We ran r2SCAN on NaAg2AlF8 (No. 12) and found that its mean spins with what they induce (Ag) is 1 μB.

We ran r2SCAN on YNi3ZnAl (P2/m) and found that its shear modulus is 64.9 GPa, its Young's modulus is 168 GPa, its Poisson ratio is 0.29, its density is 6.81 g/cm³, its hydrostatic bulk modulus is 134 GPa and its universal anisotropy index is 0.11.

We ran r2SCAN on V5Sb4 (No. 87) and found that its log moment slope with log volume is 1.08 and its hydrostatic bulk modulus is 65.2 GPa.

When MgZn5Al (No. 62) is calculated with r2SCAN, the states at the Fermi level per eV per atom of its element (Zn 3d) is 0.008 and the states at the Fermi level per eV per atom of its element (Al 3p) is 0.24.

When Y2Pd4InGe3 (P-4m2) is calculated with r2SCAN, the bulk modulus is 119 GPa.

We ran r2SCAN+rVV10 on AgBiTe2 (silver bismuth telluride) (No. 166) and found that its mean Bader basin volume (Ag) is 20.9 Å³, its mean Bader basin volume (Bi) is 26.7 Å³ and its mean Bader basin volume (Te) is 34.2 Å³.

We ran r2SCAN on Au7Ga (No. 225) and found that its interband ε2 (0.5 eV) is 109, its interband ε2 (0.75 eV) is 64, its interband ε2 (1 eV) is 25, its interband ε2 (1.25 eV) is 14, its interband ε2 (1.5 eV) is 12 and its interband ε2 (2 eV) is 10.

We ran r2SCAN on HfAu2Zn8 (No. 71) and found that its colour CIELAB (L*) is 83, its colour CIELAB (a*) is -1, its colour CIELAB (b*) is 0.00 and its colour CIELAB (C*) is 1.

When Zr3Rh2Si4 (No. 12) is calculated with r2SCAN, the mean Bader basin volume (Zr) is 14.1 Å³, the mean Bader basin volume (Rh) is 19.1 Å³ and the mean Bader basin volume (Si) is 16.7 Å³.

We ran r2SCAN+U on LaW4O12 (No. 229) and found that its colour CIELAB (L*) is 64, its colour CIELAB (a*) is 49, its colour CIELAB (b*) is 74 and its colour CIELAB (C*) is 89.

We ran r2SCAN on Zr2Pd8Si (Immm) and found that its mean Bader basin volume (Zr) is 12.6 Å³, its mean Bader basin volume (Pd) is 17.7 Å³ and its mean Bader basin volume (Si) is 9.6 Å³.

When CaLaBi6 (P4/mmm) is calculated with r2SCAN+rVV10, the resistivity times mean free path along worst axis is 13.5 ×10⁻¹⁶ Ω m².